DFT results

When N on the O site in indium gallium zinc oxide (R3m) (on the 3a site with 3 Ga neighbours at a mean 1.91 Å) is calculated with HSE (remark: the host's gap may be too narrow; not checked against measurements), the E(0/−) - E_VBM is 2.30 eV and the E_CBM - E(0/−) is 0.74 eV.

We ran ωB97M-V//r²SCAN+rVV10 on the etch step (*O)2SiF(OH) + HF(g) + HF(g) → (*O)SiF2(OH) + *OH + HF(g) (HF breaking the Si-O back bond, with a second HF as the proton's relay) on α-quartz SiO2(0001) with 9.7 geminal silanols per nm² (1.44 nm² cell) (remark: not checked against measurements) and found that its pre-reaction coadsorption energy of both molecules, negative when bound is -1.01 eV, its E_rxn, isolated reactants to isolated products is -0.06 eV, its most favorable ΔEr among the sites examined, with reactants and products both at infinite separation is -0.33 eV and its E(adsorbed products) − E(separated reactants) is -0.52 eV.